First-principles data

We ran r²SCAN on an H atom (neighbours Zn at 1.72 Å (which has 3 O), Zn at 1.73 Å (3 O); nearest O at 2.54 and 2.77 Å) at an O vacancy holding one H (charge 0; as H on metal; the missing O was bonded to 1 In, 1 Ga and 2 Zn; nearest metals Ga at 1.8 Å, Zn at 1.9 Å, Zn at 2.2 Å, In at 2.4 Å and Zn at 3.4 Å) in a-InGaZnO₄ obtained at a quenching rate of 270 K ps⁻¹ (remark: not checked against measurements; a learned potential made the glass; it may ionize in a larger cell; this form is never the stable one in HSE06) and found that its isotropic ¹H hyperfine coupling is 107 MHz, its principal ¹H hyperfine value (smallest in size) is 104 MHz, its principal ¹H hyperfine value (middle in size) is 105 MHz and its principal ¹H hyperfine value (largest in size) is 113 MHz.